According to r2SCAN on r2SCAN+rVV10 geometries, a Si atom (in C3H7O2Si; bonded to O and 2 C, and to O of the surface) of the adsorbed product of the step O-SiMe2(NMe2)* + HCOOH → O-SiMe2(O2CH)* + HNMe2 (earlier: SiMe2(NMe2)2 binds at O-H and loses NMe2 as HNMe2) on α-cristobalite SiO₂ (101) with silanol number αOH = 4.9 nm⁻² (single silanols) (areal coverage of 0.61 per square nanometer) (remark: the product may have lower forms) has a Q_Bader of Si (ground state) of 3.00 e, a final-state Bader charge of Si, including the core-hole charge of 2.55 e and a screening electrons gained by the adsorbate with the core hole (Bader count, which overstates charge transfer) of 0.20.
According to r2SCAN on r2SCAN+rVV10 geometries, a surface Si atom (bonded to O and Si, and to 2 O of the adsorbate; 0.4 Å below the adsorbate-free surface's top heavy atom) beside reacted RuO4 (split into O2Ru (on Si) and 2 × O (on Si)) on Si(100)-(2×1):H,OH with one of each on every dimer and all OH along the same edge of the row (areal coverage of 0.85 per square nanometer) (remark: other products may be lower) has a Q_Bader of Si (ground state) of 2.39 e and a final-state Bader charge of Si, including the core-hole charge of 2.11 e.
At the r2SCAN level, the point defect Se_{N} in beta-Si₃N₄ (charge -3, on the N site with 3 Si at 1.73 to 1.74 Å, atom: Si with 3 N at 1.93 to 2.00 Å, 1 Se at 2.30 Å and 2 Si at 2.47 Å, 1.2 Å from the defect) shows a QTAIM atomic charge of Si in the ground state of 2.30 e and a Bader charge difference Δq of Si (defective minus pristine crystal) of -0.78 e.
At the r2SCAN on r2SCAN+rVV10 geometries level, a Si atom (bonded to 3 H, and to 2 Ni and Si of the surface) of intact adsorbed SiH3 on clean (010)-oriented NiSi surface (Pnma convention, b shorter than a and c) (areal coverage of 0.89 per square nanometer) (remark: the thin slab distorts; the surface is metastable, as it has a lower form; at best metastable, as a reacted form is lower) shows a Q_Bader of Si (ground state) of 1.62 e, a final-state Bader charge of Si, including the core-hole charge of 0.37 e and a screening electrons gained by the adsorbate with the core hole (Bader count, which overstates charge transfer) of 1.21.
According to r2SCAN, the (Fᵢ–Cl_{C}) defect complex in 4H-SiC (No. 186) (polytype 4H, defect charge +2, C position with 4-fold Si coordination at 1.89 Å) has an avg. Bader charge (2 Si sites, 1.9 Å from defect center) of 2.74 e, a Bader effective charge of an individual C atom at a distance of 2.7 Å from the defect center of -2.70 e, an avg. Bader charge (3 C sites, 2.8 Å from defect center) of -2.69 e, an avg. Bader charge (2 Si sites, 2.8 Å from defect center) of 2.73 e, a Bader effective charge of an individual Si atom at a distance of 2.9 Å from the defect center of 2.74 e and a Bader effective charge of an individual Si atom at a distance of 3.0 Å from the defect center of 2.74 e.
According to r2SCAN on r2SCAN+rVV10 geometries, a surface Si atom (bonded to 3 Co and 2 Si, and to O of the adsorbate; level with the adsorbate-free surface's top heavy atom) beside intact adsorbed COS on CoSi₂(111) (bare, Si-Co-Si termination) (areal coverage of 0.91 per square nanometer) (remark: at best metastable, as a reacted form is lower) has a Q_Bader of Si (ground state) of 1.15 e and a final-state Bader charge of Si, including the core-hole charge of 0.30 e.
According to r2SCAN on r2SCAN+rVV10 geometries, a Si atom (in C6H18N3Si; bonded to 3 N, and to O of the surface) of reacted SiH(NMe2)3 (split into C6H18N3Si (on O) and H (on Ru)) on Ru(0001) with a quarter monolayer of atomic oxygen adsorbed at hcp hollows in a (2×2) arrangement (areal coverage of 0.99 per square nanometer) (remark: other products may be lower) has a Q_Bader of Si (ground state) of 3.11 e, a final-state Bader charge of Si, including the core-hole charge of 3.13 e and a screening electrons gained by the adsorbate with the core hole (Bader count, which overstates charge transfer) of 0.54.
At the r2SCAN on r2SCAN+rVV10 geometries level, a surface Si atom (bonded to 2 Si and Ge, and to I of the adsorbate; 0.6 Å below the adsorbate-free surface's top heavy atom) beside reacted SiH2I2 (split into H2ISi (on Ge and Si) and I (on Si)) on (100)-oriented Si₀.₅Ge₀.₅ with a bare surface (tilted dimers, p(2×2) superstructure) (areal coverage of 0.82 per square nanometer) (remark: one random arrangement of the alloy; other products may be lower) shows a Q_Bader of Si (ground state) of 0.32 e and a final-state Bader charge of Si, including the core-hole charge of -0.72 e.